DFT results

ferroelectric Pca2_1 Hf0.5Zr0.5O2(001) film sandwiched between O-terminated RuO2(100) electrodes under short-circuit conditions, 6 cation planes thick, ordered alloy, rutile RuO2 strained to fit the film, abrupt single-domain model, polarization counted from cubic fluorite, polarity named as it started, at the interface that the polarization points away from; r2SCAN+rVV10 (remark: not checked against measurements; the film distorted out of its phase; the film reconstructed here); number of contacts from film O to electrode Ru, normalized by interface area 7.6 per nm²; shortest O(film)–Ru(electrode) distance 1.83 Å; average length of interfacial contacts between O atoms of the film and Ru atoms of the electrode 1.95 Å; number of contacts from film Hf to electrode O, normalized by interface area 6.3 per nm²; shortest Hf(film)–O(electrode) distance 2.07 Å; average length of interfacial contacts between Hf atoms of the film and O atoms of the electrode 2.30 Å
zero-bias MIM junction of FE Hf0.5Zr0.5O2(111) (Pca2_1) with Ru(0001) on both sides, 6 cation planes thick, ordered alloy, hcp Ru strained to fit the film, abrupt single-domain model, polarization counted from cubic fluorite, with Nb in place of the metal of the electrode's first plane at its top interface, polarized toward the top interface, at the interface that the polarization points away from; r2SCAN+rVV10 (remark: not checked against measurements; the film became distorted at an interface); number of contacts from film O to electrode Ru, normalized by interface area 11.0 per nm²; shortest O(film)–Ru(electrode) distance 1.99 Å; average length of interfacial contacts between O atoms of the film and Ru atoms of the electrode 2.19 Å; number of contacts from film Zr to electrode Ru, normalized by interface area 17.7 per nm²; shortest Zr(film)–Ru(electrode) distance 2.91 Å; average length of interfacial contacts between Zr atoms of the film and Ru atoms of the electrode 3.41 Å